Within DFT-r2SCAN, intermetallic BaMgZn2Al (I-4m2) is found to have a N_5d(EF) of Ba in states/(eV·Ba atom) of 0.83, a N_3d(EF) of Zn in states/(eV·Zn atom) of 0.007 and a N_3p(EF) of Al in states/(eV·Al atom) of 0.55.
Within DFT-r2SCAN, the indium tin sulfide In2SnS4 (Cmcm) is found to have an incompressibility of 65 GPa.
Within r²SCAN+rVV10 shifted to the HSE06 gap, C24H24N10O8Zn (P-1) is found to have a static refractive index n(0) of 1.87, an electronic part of the relative permittivity (εel) of 3.49, an optical constant n at 589 nm of 1.97, a long-wavelength refractive-index anisotropy of 0.594, a birefringence at 589 nm of 0.772 and an absorption threshold for vertical transitions at α = 1 μm⁻¹ of 3.37 eV.
Within r²SCAN+rVV10, the strontium tin antimonide SrSn2Sb (P4/mmm) is found to have a real permittivity ε′ at 633 nm of -25 and an ε″(633 nm) of 19.
Mn3Fe2SbP6O24 (P1) was studied in DFT-HSE06, where its calculated direct band gap equals 1.67 eV and its calculated band gap in the presence of spin-orbit coupling equals 1.67 eV.
Within r²SCAN shifted to the HSE06 gap, HfCuKSeS2 (Cmcm) is found to have a calculated optical absorption onset relative to Eg of 0.06 eV, an absorption threshold for vertical transitions at α = 10 μm⁻¹ of 2.85 eV, a direct absorption coefficient at 589 nm of 1.2 per μm and a photovoltaic efficiency limit of a 0.5 μm film from direct optical transitions of 25.5 %.
The 99Ru Mössbauer resonance in intermetallic MgRu5Ga6 (Immm) was studied in DFT-r2SCAN, where its site-averaged isomer shift δIS (rel. to Ru metal) equals -0.64 mm/s.
the calcium lanthanum platinum boride CaLaPt8B2 (P6/mmm) was studied in DFT-r2SCAN, where its unscreened plasma frequency equals 3.89 eV, its √⟨v_F²⟩ equals 5.27 ×10⁵ m/s, its bulk resistivity × electron mean free path equals 18.7 ×10⁻¹⁶ Ω m², its min. plasma freq. equals 3.38 eV, its highest plasma frequency ωp in any direction equals 4.75 eV and its resistivity scaling figure of merit ρλ for the best axis equals 13.7 ×10⁻¹⁶ Ω m².
the rubidium lead nickel fluoride Rb3PbNi2F9 (P-3m1) was studied in r²SCAN+U, where its hull distance equals 24 meV/atom, its crystal density equals 5.24 g/cm³ and its formation energy per atom including spin-orbit coupling equals -2.628 eV/atom.
the yttrium magnesium antimonide Y6Mg23Sb (Fm-3m) was studied in DFT-r2SCAN, where its D(EF) equals 0.62 per eV per atom.
Pa2Rb3S5Cl2 (I4/mmm) was studied in r²SCAN+rVV10, where its Fermi-level density of states g(EF) in the presence of SOC equals 0.90 per eV per atom.
Ni3TeO6 (R-3) was studied in r²SCAN+U, where its magnetization M equals 0.00 μB per atom.
Y3Ni2Cu4 (C2/m) was studied in DFT-r2SCAN, where its color coordinate L* equals 80, its a* value equals 0.00, its CIELAB b* equals -1 and its chroma (C*ab) equals 1.
Fe2Nd2Si2C (C2/m) was studied in DFT-r2SCAN, where its mean energy of the filled carbon 2p states measured from the Fermi level equals -3.51 eV.
TcHF6 (P-1) was studied in r²SCAN+rVV10, where its effective density of states in the valence band at 300 K equals 4.2e+20 per cm³, its energy separation to the next valence band of the same spin equals 0.10 eV and its energy separation between the spin-up and spin-down valence-band maxima equals 2.53 eV.
Cs2CdFeC6N6 (Fm-3m) was studied in DFT-r2SCAN, where its V/N equals 19.2 A^3/atom.
the potassium gallium uranium chloride KGaUCl6 (P-31c) was studied in DFT-HSE06, where its maximum absolute local magnetic moment on U (atomic-sphere integration) equals 1.88 μ_B.
Within DFT-r2SCAN, intermetallic Ti2TaMo (F-43m) is found to have a mean Bader charge on titanium atoms of 0.94 e, a mean Bader charge on tantalum atoms of -0.41 e and a mean Bader charge on molybdenum atoms of -1.47 e.
Within DFT-r2SCAN, intermetallic MgFeIn4 (Pmma) is found to have a 3d orbital population per Fe atom (occupied states) of 6.8, a mean energy of the filled iron 3d states measured from the Fermi level of -2.38 eV, a 5s orbital population per In atom (occupied states) of 1.2, a mean energy of the filled indium 5s states measured from the Fermi level of -5.49 eV, a 5p orbital population per In atom (occupied states) of 2.2 and a mean energy of the filled indium 5p states measured from the Fermi level of -3.38 eV.
eta-Fe3Mo3N was studied in DFT-r2SCAN, where its average volume of molybdenum atoms by Bader partitioning equals 14.4 Å^3, its average volume of iron atoms by Bader partitioning equals 11.5 Å^3 and its average volume of nitrogen atoms by Bader partitioning equals 8.7 Å^3.
the barium indium tin oxide Ba2InSnO6 (Fm-3m) was studied in DFT-r2SCAN, where its 5p orbital population per Ba atom (occupied states) equals 5.9, its mean energy of the filled barium 5p states measured from the Fermi level equals -10.33 eV, its 5s orbital population per In atom (occupied states) equals 0.5, its mean energy of the filled indium 5s states measured from the Fermi level equals -5.31 eV, its 5p orbital population per In atom (occupied states) equals 0.7 and its mean energy of the filled indium 5p states measured from the Fermi level equals -3.10 eV.
intermetallic Sc2HfRh4Zn (R-3m) was studied in DFT-r2SCAN, where its color coordinate L* equals 71, its a* value equals 7, its CIELAB b* equals 7 and its chroma (C*ab) equals 10.
Within DFT-r2SCAN, intermetallic Sr5Cu2Zn5 (C2/m) is found to have a minimum Cu–Zn interatomic distance of 2.50 Å, a minimum Zn–Zn interatomic distance of 2.98 Å, a minimum Sr–Cu interatomic distance of 3.19 Å and a minimum Sr–Zn interatomic distance of 3.22 Å.
Within r²SCAN+rVV10, C16H12N2NiO5 (P-1) is found to have a V/N of 10.0 A^3/atom.
the sodium silver bismuth bromide Na2AgBiBr6 (R3) was studied in r²SCAN+rVV10, where its ΔE(VB1–VB2) equals 0.30 eV.
Within DFT-r2SCAN, Sc4Ru3Pd (P4/mmm) is found to have an elastic constant C11 of 221 GPa, an elastic constant C12 of 125 GPa, an elastic constant C13 of 92.4 GPa, an elastic constant C33 of 244 GPa, an elastic constant C44 of 50.1 GPa and an elastic constant C66 of 81.1 GPa.
the lithium magnesium vanadium oxide LiMg4V3O12 (I-42d) was studied in DFT-HSE06, where its calculated direct band gap equals 4.98 eV and its calculated band gap in the presence of spin-orbit coupling equals 4.93 eV.
Within DFT-r2SCAN, Pd3GeBi2 (Cmc2_1) is found to have an optical absorption per unit volume of a small spherical particle in water between 400 and 700 nm of 14 μm²/μm³ and an optical absorption per unit volume of a small spherical particle in water between 700 and 1350 nm of 3.6 μm²/μm³.
the copper silicide Cu3Si (Imm2) was studied in DFT-r2SCAN, where its shear modulus G equals 62.8 GPa, its E equals 167 GPa, its Poisson's ratio σ equals 0.33, its crystal density equals 7.78 g/cm³, its bulk modulus B equals 162 GPa and its AU equals 0.22.
Within DFT-r2SCAN, the hafnium titanium gallium antimonide Hf3Ti3GaSb2 (P-62m) is found to have an incompressibility of 128 GPa.
Within r²SCAN+U, the zinc nickel fluoride ZnNiF5 (P2_1/c) is found to have a shear modulus G of 38.9 GPa, an E of 98.5 GPa, a Poisson's ratio σ of 0.27, a crystal density of 4.58 g/cm³, a bulk modulus B of 65.6 GPa and an AU of 1.3.
the lithium platinum sulfide Li2PtS2 (Immm) was studied in DFT-r2SCAN, where its E_coh (SOC) equals 3.89 eV/atom.